crystal, case, method, remark, result
"Se(SiMe3)2 adsorbed on hydroxylated α-Al2O3(0001), with 15.3 bridging OH per nm²", "coverage 0.73 per nm², intact", r2SCAN+rVV10, -, "closest H···Se hydrogen-bonding contact, surface O-H as donor 2.55 angstrom; largest change in Se-Si bond length on adsorption 0.010 angstrom"
a-SiO2 with 4.1 F atoms/nm², "etch step (*O)2SiF2 + HCl(g) → (*O)SiClF2 + *OH (HCl breaking the Si-O back bond), at the Si that starts bonded to F at 1.56, F at 1.58, O at 1.60 and O at 1.61 Å, whose 1.61 Å bond breaks, 1.45 nm² cell", rev-vdW-DF2//r2SCAN+rVV10, "not checked against measurements; one patch of a glass that a learned potential made; one site of one small amorphous model; the surface is metastable, as it has a lower form", E_ads of the reactant (negative if bound) -0.26 eV; reaction energy from separated reactants to product 0.23 eV; reaction energy from separated reactants to product at the most favorable site found 0.04 eV